formula; symmetry; case; functional; result
Co9Nb2Ta; -; thin (0001)-oriented layer, thickness ≈ 12 Å, indices referred to the ordered cell, Pt substituted for the outermost Co; r²SCAN; "DOS within ~0.2 eV of EF 0.366 states/eV per atom; spin polarization near EF -58.33 %; maximum local spin moment 0.863 μ_B"
Al6CrHf; P4/mmm, no. 123; point defect Ni_{Cr}, 1-in-4 replacement; LDA; "DOS within ~0.4 eV of EF 0.419 states/eV per atom; spin polarization near EF 5.96 %; net magnetic moment of the simulation cell (spin only) 3.104 μ_B; maximum local spin moment 1.668 μ_B"